r2SCAN ΔSCF on r2SCAN+rVV10 geometries run on low-cristobalite SiO2 (101) facet carrying trimethylsilyloxy groups at 2.4/nm² and OH at 2.4/nm², Mo atom (bonded to 5 Cl, and to O of the surface) of intact adsorbed MoCl5, surface coverage 0.61 nm⁻² (remark: not checked against measurements; one of several forms of this termination; less sure, as electrons probably drifted into a level that the hole pulls down; about the mean of a spin-split line; functionals disagree widely; less sure for a transition metal in a compound) finished: Mo 3d5/2 chemical shift relative to Mo bonded to 6 C in gas-phase hexacarbonylmolybdenum(0) = 2.45 eV, final-state (screening) part of the Mo 3d5/2 shift (relative to Mo bonded to 6 C in gaseous hexacarbonylmolybdenum) = -1.15 eV